First-principles data

(010) orthorhombic Ti5B6 surface [Cmmm, no. 65] | r2SCAN | specific surface energy: 2.18 J/m²
(101) monoclinic CaHf2O5 surface [P21/c, no. 14] | r2SCAN | specific surface energy: 1.42 J/m²
(10-13) trigonal Nb33B6N14 surface [P321, no. 150] | PBEsol | specific surface energy: 2.97 J/m²
(0001) hexagonal Fe7B3 surface [P63mc, no. 186] | r2SCAN | specific surface energy: 2.59 J/m²
(111) cubic La2Re2O7 surface [Fd-3m, no. 227] | r2SCAN (remark: may be polar) | specific surface energy: 1.18 J/m²
(201) orthorhombic BiSbCl8 surface [Pnma, no. 62] | r2SCAN | specific surface energy: 0.03 J/m²
LiMnC [P4/nmm], (001) surface | r2SCAN | specific surface energy: 0.84 J/m²
(1-10) triclinic Cd3Cr9TeS15 surface [P1, no. 1] | r2SCAN | specific surface energy: 0.68 J/m²
(130) orthorhombic Ba2NiAs2 surface [Cmcm, no. 63], spin polarisation off | r2SCAN | specific surface energy: 0.45 J/m²
(110) cubic KVH3 surface [Pm-3m, no. 221] | r2SCAN+rVV10 | specific surface energy: 1.01 J/m²
Na2SrSn [Pmmn], (012) surface | r2SCAN | specific surface energy: 0.42 J/m²
(111) tetragonal Sr2MgGe2O7 surface [P-421m, no. 113] | r2SCAN | specific surface energy: 1.06 J/m²
(21-31) rhombohedral Ca3LaSb3 surface [R3c, no. 161] | r2SCAN+rVV10 | specific surface energy: 0.89 J/m²
(010) orthorhombic BiGaO3 surface [Pnma, no. 62] | r2SCAN (remark: may be polar) | specific surface energy: 1.10 J/m²
(110) monoclinic Nd2TiVO6 surface [P21/c, no. 14] | r2SCAN | specific surface energy: 1.59 J/m²
(101) tetragonal Fr4SnTe4 surface [I-42m, no. 121] | r2SCAN+rVV10 | specific surface energy: 0.17 J/m²
Ta2NbMn3 [P-3m1], (10-10) surface, no spin | r2SCAN | specific surface energy: 3.42 J/m²
(01-15) palmierite-type Ba3V2O8 surface | r2SCAN | specific surface energy: 0.64 J/m²
(11-20) trigonal Co2NiGa3 surface [P-3m1, no. 164] | r2SCAN | specific surface energy: 1.49 J/m²
(010) orthorhombic Cu5Ga3 surface [Pmm2, no. 25] | PBEsol | specific surface energy: 1.14 J/m²
(101) monoclinic TiTe3 surface [P21/m, no. 11] | r2SCAN+rVV10 | specific surface energy: 0.26 J/m²
ScFeGe [P-62m], (11-21) surface | r2SCAN | specific surface energy: 1.55 J/m²
(201) orthorhombic YNb2O6 surface [Pnma, no. 62] | r2SCAN | specific surface energy: 1.04 J/m²
(01-14) trigonal MnAl9Si2 surface [P-3m1, no. 164] | r2SCAN | specific surface energy: 0.90 J/m²
(051) orthorhombic InGaGe2Te surface [C2221, no. 20] | r2SCAN+rVV10 | specific surface energy: 0.69 J/m²
(100) orthorhombic CsAuHg surface [Pnma, no. 62] | r2SCAN | specific surface energy: 0.20 J/m²
Ag2Co(SO4)F3 [P1], (1-10) surface | r2SCAN | specific surface energy: 0.32 J/m²
(110) β-ReO2 surface | r2SCAN+rVV10 | specific surface energy: 2.02 J/m²
(111) cubic La2Nb2O7 surface [Fd-3m, no. 227] | r2SCAN | specific surface energy: 0.72 J/m²
TiCo2Be [R-3m], (0001) surface | r2SCAN | specific surface energy: 2.31 J/m²
(01-12) rhombohedral Cu3Co3Se8 surface [R-3m, no. 166], spin polarisation off | r2SCAN | specific surface energy: 0.55 J/m²
defect stannite ZnGa2Se4 [I-42m], (103) surface | r2SCAN+rVV10 | specific surface energy: 0.57 J/m²